Task: estimate the AM05 result for the (010) facet of Ta2O5 in Cmmm, orthorhombic (6.6 Å thick film).
Answer: ionization potential (IP) 5.3 eV

Task: estimate the r²SCAN+rVV10 result for the (100) facet of ordered Ga0.4Al0.6Sb in C2, monoclinic (14.6 Å thick film).
Answer: ionization potential (IP) 4.6 eV

Task: estimate the r²SCAN result for the (110) surface of α-Sn in Fd-3m (11.8 Å film, hydrogen-capped).
Answer: ionization potential (IP) 4.6 eV

Q: What does WC give for the (11-20) facet of Ge5SSe2Te2 in R3m, rhombohedral (8.0 Å thick film)?
A: The ionization potential (IP) is 4.8 eV.

Q: What does LDA give for a nanosheet of 1T-SnSSe (number of layers: 4) (remark: doubtful)?
A: The ionization potential (IP) is 6.5 eV.

Q: What does PBEsol give for the (11-20) facet of B2NP in R3m, rhombohedral (7.2 Å thick film)?
A: The ionization potential (IP) is 5.0 eV.

Task: estimate the LDA result for the (11-20) facet of Ge5Si2C in P3m1, trigonal (3.8 Å thick film).
Answer: ionization potential (IP) 5.0 eV

Q: What does r²SCAN+rVV10 give for a nanosheet of ordered PtS0.5Se1.5 in Pm, monoclinic (number of layers: 2) (remark: doubtful)?
A: The ionization potential (IP) is 5.8 eV.

Q: What does PBEsol+D3(BJ) give for a nanosheet of ordered InSe0.75S0.25 in Pm, monoclinic (1-layer) (remark: doubtful)?
A: The ionization potential (IP) is 6.0 eV.

Task: estimate the PBE result for the (11-20) facet of AlInO3 in R3c, rhombohedral (10.4 Å thick film).
Answer: ionization potential (IP) 6.6 eV

Task: estimate the HSE06 result for the (100) facet of ordered Hf0.5Ti0.5O2 in P2_1, monoclinic (14.8 Å thick film).
Answer: ionization potential (IP) 8.3 eV

Task: estimate the PBEsol result for the (0001) facet of ordered Si0.5Sn0.5 in P-6m2, hexagonal (13.9 Å layer with hydrogen surface passivation).
Answer: ionization potential (IP) 4.3 eV

Task: estimate the PBE0@PBE result for the (010) surface of InGa2Al2As5 in Cm (4.1 Å film).
Answer: ionization potential (IP) 6.1 eV

Task: estimate the PBEsol result for the (11-20) facet of HfC in P6_3mc, hexagonal (5.7 Å thick film).
Answer: ionization potential (IP) 3.5 eV

Task: estimate the r²SCAN result for a nanosheet of ScBiSb2Te6 (remark: doubtful).
Answer: ionization potential (IP) 5.6 eV

Task: estimate the PBE0@PBE result for a nanosheet of InAlSSe (remark: doubtful).
Answer: ionization potential (IP) 6.4 eV

Q: What does r²SCAN+rVV10 give for a nanosheet of SnGeSb4Se8 in C2/m, monoclinic (number of layers: 2)?
A: The ionization potential (IP) is 5.3 eV.

Task: estimate the PBE result for the (110) facet of monoclinic YNbO4 (9.5 Å thick film).
Answer: ionization potential (IP) 5.3 eV

Task: estimate the rev-vdW-DF2 result for a sheet of W2S3Se in Pmn21 (2 layers) (remark: doubtful).
Answer: ionization potential (IP) 5.0 eV

Task: estimate the HSE06@PBE result for the (10-10) surface of 2H-SiC in P63mc (5.4 Å film, hydrogen-capped).
Answer: ionization potential (IP) 5.7 eV

Q: What does SCAN give for the (11-20) surface of In2GaAlN4 in R3m (6.7 Å film)?
A: The ionization potential (IP) is 5.6 eV.

Task: estimate the LDA result for a nanosheet of Pb2SnO3 in P2_1/m, monoclinic (number of layers: 2).
Answer: ionization potential (IP) 4.0 eV

Q: What does TPSS give for the (0001) facet of akimotoite (MgSiO3) in R-3, rhombohedral (18.3 Å thick film)?
A: The ionization potential (IP) is 5.1 eV.

Q: What does HSEsol give for a sheet of Sb2SeTe2 in R3m (2 layers) (remark: doubtful)?
A: The ionization potential (IP) is 5.7 eV.